DFT results

Compound	Symmetry	System	Functional	Remark	Result
gas-phase dissociative electron attachment e⁻ + SnH3(OMe) → SnH2(OMe) + H⁻	-	-	CCSD(T)//ωB97X-D3(BJ)	not checked against measurements	thermochemical threshold energy at 0 K 2.44 eV
AlN:Sc (37.5 cat%), layered hexagonal structure with the layers fixed flat	-	fully relaxed, single Al30Sc18N48 SQS	HSE06 on r2SCAN+rVV10 geometries	this method missed its lab check	calculated band gap (counting any defect levels) 2.7 eV
non-crystalline In–Ga–Zn oxide with [In]:[Ga]:[Zn] = 1:2:1	-	In atom (bonded to 4 O; 3.92 Å from the defect) at interstitial H (charge -1; as a hydroxyl; nearest metals Ga at 2.4 Å, In at 2.5 Å, Ga at 3.0 Å, In at 3.3 Å and Ga at 3.3 Å)	LAK on r2SCAN geometries	such values missed their lab check, which had only other elements; a learned potential made the glass; metals trap two of the electrons, and in HSE06 such forms are almost never as stable as charge +1; includes a lasting rearrangement of the glass	quadrupole coupling C_Q of ¹¹⁵In -252 MHz
copper dialuminide (CuAl2)	I4/mcm, tetragonal	boron in an interstitial position, lowest-energy site, B coordinated by 5 Al and 2 Cu, B from B2H6 with H2 as by-product	r2SCAN+rVV10 on rescaled r2SCAN geometries	not checked against measurements	solution energy (without zero-point energy) 1.15 eV; solution energy (with zero-point energy from r2SCAN) 0.81 eV
the gas-phase dissociative electron attachment e⁻ + TaOI2 → TaOI⁻ + I	-	-	B2GP-PLYP-D3(BJ)//ωB97X-D3(BJ)	not checked against measurements; includes a large, rough spin-orbit shift	thermochemical threshold energy at 0 K 2.05 eV
hydrogen interstitial (H_i) in a-In-Ga-Zn-O with In:Ga:Zn = 4:1:1	-	174-atom supercell, sample 7, EF at the CBM, referenced to ½H2	HISS	a learned potential made the glass; the activation energy is too high, to judge by measurements; corrected for the glass's own relaxation	lowest formation energy plus long-range migration barrier (charge +1) 0.30 eV
Re_W defect in a free-standing 2H-WTe2 monolayer	-	-	HSE06	such sites, shapes and spins missed their lab check	net spin moment (charge +1) 0.0 μB; distance from the Re atom to its nearest neighbour, Te (charge +1) 2.68 Å; Bader charge of the Re atom (charge +1) 0.13 e; net spin moment (charge 0) 1 μB; distance from the Re atom to its nearest neighbour, Te (charge 0) 2.64 Å; Bader charge of the Re atom (charge 0) 0.17 e
low-density amorphous InGaZnO4 (5.24 g/cm³)	-	Zn atom (bonded to 4 O at 1.93 to 2.02 Å) (the lower in coupling of 2 such), no defects, quench #8	r2SCAN with semicore states	such values missed their lab check; a learned potential made the glass	quadrupole coupling C_Q of ⁶⁷Zn -23.6 MHz
Si-N cleavage reaction in the SiN_x wet etch by aqueous H3PO4 (model cluster Si(NH2)2F-NHSiH3)	-	no further explicit waters, etchant at 1 mol/L, associative path	ωB97M-V/SMD//B3LYP-D4	this method missed its lab check	electronic energy of the reactant complex relative to the separated reactants -67.2 kJ/mol; electronic energy of the first transition state relative to the separated reactants (Si-O forms) -60.2 kJ/mol; electronic energy of the first intermediate relative to the separated reactants (adduct) -119.7 kJ/mol; electronic energy of the second transition state relative to the separated reactants (H transfer) -94.8 kJ/mol; electronic energy of the second intermediate relative to the separated reactants (adduct) -126.5 kJ/mol; electronic energy of the third transition state relative to the separated reactants (Si-N breaks) -78.1 kJ/mol
rearranged form of amorphous Si3N4 with NH2 and NH, after adsorbing 3.4 HF per nm²	-	removal of one surface atom as NH3(g), 1.16 nm² cell	r2SCAN+rVV10	not checked against measurements; a rebuilt layer, which a real surface needn't reach; an upper bound; one patch of a glass that a learned potential made	removal energy (at the easiest site found, with any ligands taken from the surface) 1.52 eV
Si0.5Ge0.5(100)(2×1) at 1 ML H coverage (one H on each dimer atom)	-	reaction Si2H6 → SiH2(SiH3)* + H* (opening one of the surface's Si-Ge bonds), surface cell area 1.22 nm²	r2SCAN+rVV10	this method missed its lab check on barriers; one random arrangement of the alloy	activation barrier (from the adsorbed state) 2.04 eV; transition-state energy (relative to the separated reactants) 1.69 eV
Ni5Al3	Cmmm, orthorhombic	substitutional Cl (Cl_Ni) in the off-centre configuration, Ni on Wyckoff site 4h, axes chosen so that a < b	LAK + defect scattering theory	not checked against measurements	residual resistivity in the dilute limit (averaged over directions) 41.2 μΩ cm per at.%
gas-phase reaction GeMe3(NHEt) → GeMe3 + NHEt	-	-	ωB97M-V//PBE0-D3(BJ)	not checked against measurements	bond dissociation enthalpy at 298 K 339.5 kJ/mol; Gibbs energy of reaction at 298 K and 1 bar 287 kJ/mol; Gibbs energy of reaction at 500 K and 1 bar 250 kJ/mol; Gibbs energy of reaction at 700 K and 1 bar 213 kJ/mol
amorphous oxide of In and Ga in the atomic ratio 1:1	-	O atom (bonded to 1 In and 2 Ga; 3.67 Å from the defect) at an O vacancy holding one H (charge -1; as H on metal; the missing O was bonded to 3 In; nearest metals In at 1.6 Å, In at 2.1 Å, Ga at 3.1 Å, In at 3.5 Å and In at 3.6 Å)	r2SCAN	such values missed their lab check; a learned potential made the glass; it may ionize in a larger cell; metals trap two of the electrons, and in HSE06 such forms are almost never as stable as charge +1; the sign means little, as η is near 1	quadrupole coupling C_Q of ¹⁷O 4.33 MHz; field-gradient asymmetry η 0.97
chlorine interstitial (Cl_i) in a-In-Ga-Zn-O with In:Ga:Zn = 2:1:2	-	at a site where it rests at charge -1 as a chloride ion, with Cl bonded to Zn at 2.62 Å, In at 2.62 Å, Zn at 2.83 Å, Zn at 2.83 Å, Fermi level at the conduction band minimum, against ½Cl2	r2SCAN	a learned potential made the glass; not checked against measurements; one site in one model	formation energy (charge -1) -0.19 eV
diamond cubic Si	Fd-3m	B on Si's site next to interstitial Mn, charge 0, spin 2, about Cs symmetry, nucleus: Si with 4 Si at 2.35 to 2.42 Å and 1 Mn at 2.81 Å, 2.81 Å from the atom with the most spin, mean of 2 alike	r2SCAN on HSE06 geometries	the isotropic part lacks core polarization	isotropic ²⁹Si hyperfine coupling a -4.29 MHz; axial ²⁹Si hyperfine coupling b (A∥ = a + 2b) 0.39 MHz